Calculated properties

| Formula | Symmetry | Theory | E_f [eV per atom] |
|---|---|---|---|
| Y2PdSn4 | Amm2, orthorhombic | r2SCAN | -0.65 |